Nd3CuGeS7 (space group P63); r²SCAN (remark: signs depend on the cell's orientation); clamped-ion electro-optic coefficient r33: 0.07 pm/V; clamped-ion electro-optic coefficient r13: -0.30 pm/V; clamped-ion electro-optic coefficient r51: -0.32 pm/V; clamped-ion electro-optic coefficient r41: 0.00 pm/V
Sr2SnTe2S2 (space group P21/m), holes; HSE06 + spin-orbit coupling; largest ratio of power factor to scattering time at 300 K: 3.0 ×10¹⁰ W/(m K² s); largest ratio of power factor to scattering time at 600 K: 8.1 ×10¹⁰ W/(m K² s); largest ratio of power factor to scattering time at 900 K: 13 ×10¹⁰ W/(m K² s)
alpha-tellurium(IV) oxide, Te 3d5/2 core level; HSE06; VBM-referenced binding energy (BE): 570.96 eV
monoclinic Ca4Al2Si2O11 (space group No. 5); r²SCAN; spontaneous polarization: 9.2 μC cm⁻²; upper-bound estimate of the polarization reversal barrier Eb: 8.0 meV per atom; upper limit on the depth of the polar energy well: 8.0 meV per atom; upper bound on the theoretical polarization switching field: 20.0 MV/cm; excess energy of the non-polar reference phase over the polar crystal: 8.0 meV per atom
monoclinic YBi3S6 (space group No. 11); r2SCAN+rVV10 and r2SCAN; frequency of the strongest IR mode: 157 cm-1; IIR of the strongest band: 2122 km/mol; total integrated IR intensity: 6767 km/mol; highest polar LO phonon frequency: 320 cm-1
MgZn7O8 (space group Cm), electrons; r2SCAN + spin-orbit coupling; S at carrier concentration 1e+18 cm⁻³ and T = 600 K: -395 uV/K; S at carrier concentration 1e+19 cm⁻³ and T = 600 K: -206 uV/K; S at carrier concentration 1e+20 cm⁻³ and T = 600 K: -69 uV/K
monoclinic Ba4Au2AsP (space group No. 10); r2SCAN+rVV10; max. phonon frequency: 224 cm-1; frequency of the highest longitudinal optical (LO) mode at the Γ point: 224 cm-1; phonon band center: 89 cm-1; first-moment Debye temperature: 171 K; max. phononic bandgap width: 0 cm-1; phonon zero-point energy EZP: 16.6 meV per atom
orthorhombic In5S5Br (space group No. 31), at a temperature of 300 K; r²SCAN; phonon thermal conductivity in the a direction inside one 100 nm grain: 0.94 W/m-K; lattice contribution to the thermal conductivity along b within one grain of size 100 nm: 0.38 W/m-K; intragranular κ_lat along the c axis (grain size 100 nm): 0.32 W/m-K
orthorhombic In2VO5 (space group No. 33); r2SCAN+U; mean on-site force constant Φii of In: 230 N/m; mean on-site force constant Φii of V: 403 N/m; mean on-site force constant Φii of O: 198 N/m
monoclinic Mg6Se5S (space group No. 12), electrons; r2SCAN + spin-orbit coupling; largest ratio of power factor to scattering time at 300 K: 7.3 ×10¹⁰ W/(m K² s); largest ratio of power factor to scattering time at 600 K: 20 ×10¹⁰ W/(m K² s); largest ratio of power factor to scattering time at 900 K: 37 ×10¹⁰ W/(m K² s)
rhombohedral Sr3PbNiO6 (space group No. 167); r2SCAN+U; rms thermal displacement of Sr atoms parallel to c at 298 K: 0.080 angstrom; rms thermal displacement of Sr atoms normal to the c axis at 298 K: 0.075 angstrom; rms thermal displacement of Pb atoms parallel to c at 298 K: 0.056 angstrom; rms thermal displacement of Pb atoms normal to the c axis at 298 K: 0.067 angstrom; rms thermal displacement of Ni atoms parallel to c at 298 K: 0.059 angstrom; rms thermal displacement of Ni atoms normal to the c axis at 298 K: 0.070 angstrom
body-centered cubic tantalum metal, at a temperature of 300 K; r²SCAN; force from third-order IFCs as % of that from second-order IFCs at classical thermal displacements: 12; four-phonon share of heat-carrying phonon scattering in per cent: 22; percentage contribution of tunneling to thermal conductivity: 0.00
rhombohedral ordered Ga1.5Al0.5O3 (space group No. 148); r²SCAN; (s11 + s12) at T = 0 K: 1.95 1/TPa; compliance coefficient S13 (0 K): -0.63 1/TPa; compliance coefficient S33 (0 K): 2.94 1/TPa
orthorhombic magnesium silicon nitride (space group No. 33); r²SCAN (remark: signs depend on the cell's orientation); clamped-ion electro-optic coefficient r33: 0.24 pm/V; clamped-ion electro-optic coefficient r13: 0.08 pm/V; clamped-ion electro-optic coefficient r23: 0.27 pm/V; clamped-ion electro-optic coefficient r51: 0.08 pm/V; clamped-ion electro-optic coefficient r42: 0.27 pm/V
orthorhombic Ba2ZnSb2 (space group No. 72); r2SCAN+rVV10; Δa/a0 in percent at a ΔV/V0 of 1%: 0.34; percent change in lattice parameter b per 1% change in volume: 0.33; percentage change in lattice constant c for a volume change of 1%: 0.33
rhombohedral RbLaO2 (space group No. 166), holes; HSE06 + spin-orbit coupling; S at carrier concentration 1e+18 cm⁻³ and T = 300 K: 677 uV/K; S at carrier concentration 1e+19 cm⁻³ and T = 300 K: 480 uV/K; S at carrier concentration 1e+20 cm⁻³ and T = 300 K: 291 uV/K; S at carrier concentration 1e+21 cm⁻³ and T = 300 K: 146 uV/K